Q: What does optB88-vdW//rev-vdW-DF2 give for the reaction SiH2I2* → SiHI2* + H* on Si-terminated tetragonal MoSi2(112) precovered with 3.6 (Cp) per nm² (1.65 nm² cell) (remark: not checked against measurements; the layer rearranges into a higher form than its reference, and a lower one may exist; the search may have missed a lower arrangement of the layer)?
A: The ΔE of reaction with adsorbates at infinite separation is 0.21 eV.

Task: estimate the r2SCAN+rVV10 result for diamond(100)-(2×1), with one H on each dimer atom, after adsorbing 1.0 O per nm² (1.01 nm² cell) (remark: a rebuilt layer, which a real surface needn't reach; from a provisional projection).
Answer: average O–C ICOHP of added O bonded to 2 C -11.69 eV and mean O-C bond order (ICOBI) for added O bonded to 2 C 0.94

Q: What does LAK on r2SCAN geometries give for a Zn atom (bonded to 4 O; 3.58 Å from the defect) at interstitial H (charge -1; as a hydroxyl; nearest metals Zn at 2.6 Å, Ga at 2.6 Å, Zn at 2.7 Å, Zn at 2.8 Å and Ga at 2.9 Å) in a-Ga-Zn-O (cation ratio Ga:Zn = 1:1) (remark: such values missed their lab check; a learned potential made the glass; metals trap two of the electrons)?
A: The electric quadrupole interaction constant C_Q(⁶⁷Zn) is 24.6 MHz.

Q: What does r2SCAN+rVV10 give for a bilayer of GaSe-type Ga2SSe (Se-Ga-Ga-S from the bottom) on GaS in AbbA BccB stacking (sites lettered from the bottom, anions in capitals, strained to a common lattice) (remark: not checked against measurements)?
A: The interlayer distance between facing atomic planes is 3.278 Å, the electrostatic potential difference (vacuum above minus vacuum below) is -220.6 mV, the interlayer shear mode of rigid layers is 14.2 1/cm, the rigid-layer breathing mode frequency is 28.1 1/cm and the net electron gain of the top layer from the bottom layer is 0.24 ×10¹² cm⁻².

Q: What does transition-state theory with Eckart tunneling on r2SCAN-D4//ωB97X-D3(BJ) give for the gas-phase ligand exchange Hf(N(CH3)2)4 + SiH(CH3)3 → HfH(N(CH3)2)3 + Si(CH3)3(N(CH3)2) (remark: not checked against measurements)?
A: The log₁₀[k_∞(100 °C)/(cm³ molec⁻¹ s⁻¹)] is -24.6, the log₁₀[k_∞(200 °C)/(cm³ molec⁻¹ s⁻¹)] is -23.0, the log₁₀[k_∞(300 °C)/(cm³ molec⁻¹ s⁻¹)] is -21.9 and the log₁₀[k_∞(400 °C)/(cm³ molec⁻¹ s⁻¹)] is -21.0.

Task: estimate the DD-PBE0 on HSE06 geometries result for Be on Hf's site in monoclinic HfO2 (P21/c) (charge -1, spin 1/2, about C1 symmetry, nucleus: Hf with 7 O at 2.03 to 2.20 Å, 2.19 Å from the atom with the most spin) (remark: this charge is never the stable one; the isotropic part lacks core polarization).
Answer: isotropic component of the ¹⁷⁷Hf hyperfine tensor -22.1 MHz and ¹⁷⁷Hf dipolar HFC A_dip (A∥ = A_iso + 2A_dip) -0.76 MHz

Task: estimate the PBEsol result for GaN (wurtzite), Mg content 8.33% and Zr content 8.33% of cation sites ((0001) film at +2% biaxial strain, one quasi-random Ga40Mg4Zr4N48 cell, uniform polarization reversal through the layered hexagonal structure) (remark: not checked against measurements).
Answer: polarisation switching barrier 321.6 meV per formula unit, ΔE between final and initial polarization states, E_final − E_initial, with dopants kept on their original sites 1.6 meV per formula unit and P_sp (half the switching charge along c) 117.1 μC cm⁻²

Q: What does r2SCAN+rVV10 give for ClF₃ adsorbed on fluorinated anatase TiO₂(101), with 5.2 terminal F and 5.2 bridging F per nm² (coverage 0.86 per nm², intact)?
A: The adsorbate net charge from Bader analysis is 0.00 e and the vacuum-level change caused by the adsorbate is 0.03 eV.

Q: What does r²SCAN give for interstitial H near the Al₂O₃–InP(001) interface (In-terminated InP) (9.1 Å into the InP from interface 1, the upper cation-terminated (001) face of InP against Al2O3, bonded to 1 P at charge +1, bonded to 1 In at charge -1) (remark: one site in one model; its depth differs with its charge; the same calculation in HSE06 missed its lab check)?
A: The Hubbard U of the defect level, U_eff, with q = 0 as the middle charge state is -0.52 eV.

Q: What does RPBE//r2SCAN+rVV10 give for the reaction Sn (adatom) + Si (top layer) → Sn (top layer) + Si (adatom) (an adatom's exchange into the top layer) on clean Si0.5Ge0.5(001)-2×1, strained to the lattice of Si (−2.0%) (2.36 nm² cell) (remark: not checked against measurements; a structure isn't fully relaxed; one random arrangement of the alloy)?
A: The activation energy is 1.53 eV and the activation energy for the back reaction is 0.88 eV.

Q: What does PBEsol on r2SCAN geometries give for Ag replacing N in NbN (niobium nitride) (P-6m2) (remark: not checked against measurements)?
A: The dissolution energy of Ag with bulk Ag and N₂ as reference states is 11.46 eV.

Task: estimate the HSEsol result for the lithium-hafnium pair (LiGa–HfGa) in monoclinic Ga₂O₃ (in its lowest form at each charge) (remark: its two charges lie on unlike sites or axes; not checked against measurements).
Answer: trap level E_t − E_v (+/0) 0.81 eV, rate of change with pressure of E_T − E_V for the (+1/0) level 1 meV/GPa and pressure derivative of the (+1/0) level depth below the conduction-band minimum 44 meV/GPa

Q: What does r2SCAN+rVV10 give for layered hexagonal phase of GaN containing magnesium at 16.7% and germanium at 16.7% of the cation sites, constrained to stay flat (stress-free, one quasi-random Ga32Mg8Ge8N48 cell)?
A: The effective coordination number (ECN) of N is 3.8 and the mean interatomic distance from N to its bonded neighbors is 1.963 Å.

Q: What does r2SCAN-D4//ωB97X-D3(BJ) give for the protonolysis reaction YCl₃(g) + N₂H₄(g) → Y(NH₂NH)Cl₂(g) + HCl(g) (remark: the same calculation in ωB97M-V missed its lab check on transition metals' reaction enthalpies)?
A: The ΔH_r(T = 298 K) is 45.6 kJ mol⁻¹.

Q: What does rev-vdW-DF2 give for N₂H₄(ads) → NH₂NH(ads) + H(ads) on Rh(211) at a CH₂CHCH₂ precoverage of 2.8 nm⁻² (1.07 nm² cell)?
A: The transition-state N–H bond length for the bond being broken is 1.57 Å, the magnitude of the imaginary frequency at the transition state in the rigid-slab approximation is 944 1/cm, the transition-state net Bader charge of the adsorbate is -0.03 e and the ZPVE correction to the forward barrier height is -0.23 eV.

Q: What does r²SCAN give for an O atom (bonded to 4 Ga; 2.62 Å from the defect) at an O vacancy holding one H (charge +1; as H on metal; the missing O was bonded to 3 Ga; nearest metals Ga at 1.8 Å, Ga at 1.8 Å, Ga at 2.0 Å, Zn at 2.9 Å and Ga at 3.0 Å) in a-Ga-Zn-O (cation ratio Ga:Zn = 5:1) (remark: such values missed their lab check; a learned potential made the glass; the sign means little, as η is near 1)?
A: The electric quadrupole coupling constant C_Q of the O-17 nucleus is -2.33 MHz and the asymmetry parameter η of the electric field gradient tensor is 1.

Task: estimate the r²SCAN result for interstitial H at the threading mixed (a+c) dislocation in AlN (P6₃mc) (Burgers vector 1/3⟨11-23⟩, line along [0001], glide plane (1-100), lowest core structure found, one defect per 10.0 Å of line) (remark: not checked against measurements).
Answer: (+1/-1) transition level above the bulk valence band maximum for the defect at the dislocation core 2.67 eV, (-1/-2) transition level above the bulk valence band maximum for the defect at the dislocation core 3.50 eV and (+1/-1) transition level above the bulk valence band maximum for the defect in bulk material 2.61 eV

Q: What does r²SCAN give for a Si vacancy near the interface of SiO2 on Si0.5Ge0.5(001) strained to Si (0.6 Å into the amorphous SiO2 from interface 1, at a site bonded to 1 Ge + 2 O + 1 Si) (remark: one site in one model; its rebonding leaves an atom further out short of a bond; not converged with the cell's size; the same calculation in HSE06 missed its lab check)?
A: The Hubbard U of the defect level, U_eff, with q = -1 as the middle charge state is 0.57 eV.

Q: What does DD-r2SCAN give for rhodium replacing tin (RhSn) in rutile SnO₂ (net spin 2 μB at charge +1 and 1 μB at charge 0) (remark: such values missed their lab check)?
A: The emission FWHM at 0 K for electron capture in charge state +1 is 0.48 eV and the luminescence band width at 0 K for capture of a hole by the defect with charge 0 is 0.47 eV.

Task: estimate the r²SCAN result for cleavage on the (210) plane of Mo (Im3̄m) (cut between atomic planes 0.70 Å apart) (remark: not checked against measurements; r2SCAN probably overstates the clean faces' magnetism).
Answer: ideal work of separation to form two surfaces relaxed with (1×1) periodicity 6.72 J/m^2, rigid decohesion energy (sum over both surfaces, no relaxation) 7.26 J/m^2, ideal cleavage strength (rigid separation) 41.3 GPa, displacement jump at peak traction 0.6 Å and rigid decohesion energy per bond crossing the cleavage plane 0.72 eV

Q: What does r²SCAN give for the O atom (of those within 4 Å) whose 1s level changes most at an O vacancy holding one H (charge -1; with two electrons trapped on metals) in amorphous In-Zn oxide (In:Zn = 1:1) (remark: such values missed their lab check; a learned potential made the glass; most sites may ionize in a larger cell; some sites aren't minima in HSE06; most sites are probably less stable than at charge +1)?
A: The mean magnitude of the ¹⁷O quadrupolar coupling constant C_Q over 18 sites is 3.02 MHz, the lowest absolute value of C_Q(¹⁷O) across 18 sites is 1.89 MHz, the ¹⁷O C_Q magnitude (max of 18 sites) is 4.86 MHz, the 1σ spread in the magnitude of C_Q(¹⁷O) across 18 sites is 0.77 MHz, the mean magnitude of the ¹⁷O quadrupolar coupling constant C_Q over the 8 sites coordinated by 2 In and 2 Zn is 2.87 MHz and the mean magnitude of the ¹⁷O quadrupolar coupling constant C_Q over the 3 sites coordinated by 3 In and 1 Zn is 2.61 MHz.

Q: What does HSE06 ΔSCF on r2SCAN geometries give for a hydroxyl's O at interstitial H (charge -1; with two electrons trapped on metals) in amorphous InGaZnO_x (In/Ga/Zn molar ratio 2/1/3) (remark: a learned potential made the glass; most sites may ionize in a larger cell; some sites aren't minima in HSE06; most sites include a lasting rearrangement of the glass; most sites are probably less stable than at charge +1)?
A: The site-to-site variation (1σ) in the O 1s core-level shift across 29 sites is 0.46 eV.

Task: estimate the r2SCAN with a full core hole result for an O atom (neighbours Zn at 1.92 Å (which has 4 O), In at 2.05 Å (5 O), In at 2.12 Å (5 O); 2.5 Å from the defect) at an O vacancy (charge +2; the missing O was bonded to 3 In and 1 Zn; nearest metals In at 2.3 Å, In at 2.5 Å, In at 2.6 Å, In at 2.8 Å and Zn at 2.9 Å) in amorphous In-Zn oxide (In:Zn = 2:1) (1 eV broadening, energy scale calibrated to ZnO's measured peak) (remark: not checked against measurements; a learned potential made the glass; includes a lasting rearrangement of the glass).
Answer: O K-edge σ_abs at peak 1 of 5 0.81 Mb, O K-edge absorption cross section at the 2nd of 5 peaks 0.78 Mb, photoabsorption cross-section σ at the 3rd of 5 O K-edge peaks 0.66 Mb, photoabsorption cross-section σ at O K-edge peak 4 of 5 0.53 Mb and photoabsorption cross-section σ at O K-edge peak 5 of 5 0.39 Mb

Q: What does HSE06 on r2SCAN geometries give for GaP (F-43m) with a substitutional carbon concentration of 1.5×10²¹ cm⁻³ (6.25% of the gallium sublattice) (periodic array of neutral dopants, at the undoped r2SCAN lattice, no spin-orbit coupling) (remark: not checked against measurements)?
A: The L-valley energy relative to the conduction band minimum in the undoped host is 0.238 eV and the E_c(Γ) − E_CBM in the undoped host is 0.505 eV.